Computed values

La6SiP2Se3 (space group C2/m) by r2SCAN+rVV10 (remark: metallic, and in good metals electrons carry most of the heat) => B/G 1.73, longitudinal sound velocity vL 4.78 km/s, transverse elastic wave velocity vt 2.73 km/s, average sound velocity 3.03 km/s, Debye temperature (ΘD) 296 K, minimal lattice thermal conductivity (k_min) 0.61 W/mK
C14H15ClO2 (space group P21) by r2SCAN+rVV10 => B/G 2.09, longitudinal sound velocity vL 3.36 km/s, transverse elastic wave velocity vt 1.82 km/s, average sound velocity 2.03 km/s, Debye temperature (ΘD) 289 K, minimal lattice thermal conductivity (k_min) 0.89 W/mK
CrAu₃ (space group Pm-3m, cubic) by r2SCAN (remark: metallic, and in good metals electrons carry most of the heat) => B/G 5.17, longitudinal sound velocity vL 3.34 km/s, transverse elastic wave velocity vt 1.31 km/s, average sound velocity 1.48 km/s, Debye temperature (ΘD) 171 K, minimal lattice thermal conductivity (k_min) 0.50 W/mK
Sr3Cu2RuO9 (space group P-3m1) by r2SCAN (remark: metallic, and in good metals electrons carry most of the heat) => B/G 2.07, longitudinal sound velocity vL 6.51 km/s, transverse elastic wave velocity vt 3.53 km/s, average sound velocity 3.94 km/s, Debye temperature (ΘD) 517 K, minimal lattice thermal conductivity (k_min) 1.5 W/mK